Q: What does r2SCAN+rVV10 give for the cesium tellurium chloride (100)/orthorhombic bismuth vanadate (010) interface?
A: The interfacial work of separation is 0.241 J/m², the shortest interfacial contact distance is 3.05 angstrom and the dipole-induced potential shift at the interface is -1.16 eV.

Task: estimate the r2SCAN+rVV10 result for the platinum tetrafluoride (010)/silicon (110) interface, fit 4.
Answer: interfacial work of separation 4.68 J/m², shortest interfacial contact distance 1.58 angstrom and dipole-induced potential shift at the interface 5.26 eV

Task: estimate the r2SCAN+rVV10 result for the molybdenum phosphide (101̄0)/barium telluride (100) interface (remark: this method failed a lab check: work of separation).
Answer: interfacial work of separation 0.724 J/m²

Q: What does r2SCAN+rVV10 give for the IrGe (001)/trigonal lanthanum oxide (011̄1) interface (remark: this method failed a lab check: work of separation)?
A: The interfacial work of separation is 1.15 J/m².

Task: estimate the r2SCAN+rVV10 result for the niobium (100)/NiSi₃P₄ (100) interface (remark: this method failed a lab check: work of separation).
Answer: interfacial work of separation 4.15 J/m²

Q: What does r2SCAN+rVV10 give for the Co₂MnSi (111)/NdMg₂ (111) interface?
A: The interfacial work of separation is 3.16 J/m², the shortest interfacial contact distance is 2.48 angstrom and the contact potential across the interface is 0.764 eV.

Task: estimate the r2SCAN+rVV10 result for the zinc telluride (111)B/rhombohedral gallium oxide (0001) interface.
Answer: interfacial work of separation 1.09 J/m², shortest interfacial contact distance 1.98 angstrom and dipole-induced potential shift at the interface 0.0432 eV

Q: What does r2SCAN+rVV10 give for the PrHg (111)/cesium oxide (0001) interface (remark: this method failed a lab check: work of separation)?
A: The interfacial work of separation is 0.362 J/m².